Computed values

ZrCd (P4/nmm) by the RPA on formation and cohesion (on PBEsol's orbitals) (remark: from hcp Zr) → formation energy by the RPA -0.14 eV per atom
AlSb (F-43m) by the RPA on formation and cohesion (on PBEsol's orbitals) → formation energy by the RPA -0.29 eV per atom, cohesive energy by the RPA 3.24 eV per atom; vs experimental value: formation enthalpy -50.4 kJ/mol (zincblende, 298.15 K), cohesive energy 652 kJ/mol (heats of formation)
half-Heusler MgAuSn (F-43m) by the RPA on formation and cohesion (on PBEsol's orbitals) (remark: from white Sn) → formation energy by the RPA -0.46 eV per atom
MoMgN2 (R3m) by the RPA on formation and cohesion (on PBE's orbitals) → formation energy by the RPA -0.90 eV per atom, cohesive energy by the RPA 5.25 eV per atom
Ti4N5 (I4/m) by the RPA on formation and cohesion (on PBEsol's orbitals) (remark: from hcp Ti) → formation energy by the RPA -1.49 eV per atom
YNiGe3 (Cmmm) by the RPA on formation and cohesion (on PBEsol's orbitals) → formation energy by the RPA -0.61 eV per atom
Heusler SnNi2Sc (Fm-3m) by the RPA on formation and cohesion (on PBEsol's orbitals) (remark: from white Sn) → formation energy by the RPA -0.58 eV per atom
scheelite-type MoCaO4 by the RPA on formation and cohesion (on PBEsol's orbitals) → formation energy by the RPA -2.60 eV per atom, cohesive energy by the RPA 5.52 eV per atom; vs experimental value: formation enthalpy -1541.4 kJ/mol, or -2.6626 eV/atom (single crystal, 298 K)